Calculations on RuPd2O6 (space group P-31m) with r2SCAN+rVV10 yield a formation energy from the elements of -0.62 eV/atom. Calculations on the (100) surface of BaH2TeO2F4 (space group Pmn21) (12.3 Å film) with HSE06 yield a γ_surf of 0.15 J/m^2. Calculations on the (100) face of LiBaBi (space group P4/nmm) (slab thickness = 12.4 Å) with PBEsol yield a mean nearest-neighbour (NN) spacing of 3.002 Å, an extent of the slab's atomic coordinates along the surface normal of 12.11 Å and a minimum nearest-neighbour distance of 2.708 Å. Calculations on a Se-for-O substitution (Se_O) in α-cristobalite germanium oxide (space group P4_12_12) (site fraction 1/16) with AM05 (remark: doubtful: it includes the strain energy of another functional's geometry) yield a ΔE_sub of 2.65 eV. With LDA, we obtain for a Bi-for-Se substitution (Bi_Se) (site 3 of 3) in ordered InSe0.75S0.25 (space group P6_3mc) (site fraction 1/18) (remark: doubtful: it includes the strain energy of another functional's geometry) a ΔE_sub of 2.04 eV. Calculations on LaNiAl4Ge2 (space group R-3m) with PBEsol yield an elastic stiffness c33 of 163.1 GPa, an elastic stiffness c44 of 51.98 GPa, a VRH Poisson's ratio of 0.249, a longitudinal wave velocity of the polycrystalline aggregate of 5.756 km s⁻¹, a polycrystalline transverse sound velocity of 3.325 km s⁻¹ and a θD^el of 410.7 K. With r2SCAN+D3(BJ), we obtain for the (11-20) face of SrPtO3 (space group R-3) (slab thickness = 8.3 Å) an ionisation energy of 4.70 eV. With HSE06, we obtain for Ge2STe (space group P21/m) a cell parameter a of 5.980 Å, a lattice parameter b of 4.018 Å, a c-axis lattice parameter of 8.352 Å, a ρ of 5.101 g/cm^3, a mean nearest-neighbour (NN) spacing of 2.579 Å and a conventional unit-cell parameter β of 98.46 °. Calculations on Pb substituting for In in Ag4InBi (space group F-43m) (1 in 4) with r2SCAN yield a cell parameter a of 7.972 Å, an average distance from the dopant site to its 16 nearest neighbors of 3.363 Å and a relative change in volume per atom of 0.610 %. With HSE06, we obtain for a Ge-for-P substitution (Ge_P) (site 1 of 3) in Al2B6N5P3 (space group P3m1) (16.7% Ge-doped) a theoretical occupied-unoccupied gap of 0.000 eV. Calculations on KFeS3 (space group R-3m) with r2SCAN yield a modulus of rigidity (Hill average) of 15.65 GPa, a Hill Young's modulus EH of 41.34 GPa, an elastic stiffness c11 of 98.16 GPa, an elastic stiffness c12 of 54.60 GPa, an elastic stiffness c13 of 18.57 GPa and an elastic stiffness c33 of 34.00 GPa. With PBEsol, we obtain for a neutral missing Mo atom (v_Mo) (15-fold site) in Mo9NiSi6 (space group C2) (32-atom supercell) a density of states within about 0.4 eV of the Fermi energy of 0.637 states/eV per atom. With PBEsol, we obtain for VCu3O6 (space group Cmc2_1) a wavenumber of the lowest-lying optical phonon at the Brillouin zone centre (negative if imaginary) of 51.66 cm^-1. Calculations on the (101) face of YTi2Rh3 (space group P4/mmm) (slab thickness = 8.8 Å) with r2SCAN yield a density of states within about 0.2 eV of the Fermi energy of 0.751 states/eV per atom. With HSE06, we obtain for the (110) face of Hf8Sn (space group I4/mmm) (slab thickness = 13.4 Å) a density of states within about 0.2 eV of the Fermi energy of 1.159 states/eV per atom. Calculations on the (110) face of silver aluminium telluride (space group Pmn2_1) (slab thickness = 7.9 Å) with r2SCAN+SOC yield a theoretical E_gap of 1.77 eV. As measured, bulk AgAlTe2 (chalcopyrite, I-42d) has a band gap of 2.35 eV. With r2SCAN, we obtain for a neutral missing Sc atom (v_Sc) (next to 1 Ga, 7 Ru and 6 Sc) in Sc4Ru3Ga (space group R-3m) (32-atom supercell) a density of states within about 0.4 eV of the Fermi energy of 0.503 states/eV per atom. With rev-vdW-DF2, we obtain for a neutral missing W atom (v_W) (site 2 of 8) in ordered Ta0.75Nb0.25W2 (space group P3m1) (36-atom supercell) a density of states within about 0.4 eV of the Fermi energy of 0.618 states/eV per atom. With PBEsol, we obtain for the (11-20) face of YCuSe2 (space group P3m1) (slab thickness = 8.1 Å) a γ_surf of 0.65 J/m^2. With rVV10, we obtain for a two-dimensional structure of InRhF6 (space group C2/m) (3-layer-thick film) a theoretical E_gap of 1.34 eV. With PBEsol+SOC, we obtain for the (100) surface of SrFeCoSi2 (space group I-4m2) (5.9 Å film) a γ_surf of 1.79 J/m^2. Calculations on a (010)-cut slab of CaInBr3 (~14 Å thick) with HISS+SOC yield an ionisation energy of 6.28 eV. With HSE06, we obtain for the (11-20) face of SrCaNI (space group R-3m) (slab thickness = 9.6 Å) a theoretical direct gap Eg,dir of 1.786 eV. With r2SCAN, we obtain for PtPd3 (space group P-6m2) a cell parameter a of 2.753 Å, a c-axis lattice parameter of 9.150 Å, a ρ of 14.22 g/cm^3, a mean nearest-neighbour (NN) spacing of 2.753 Å and a minimum nearest-neighbour distance of 2.753 Å.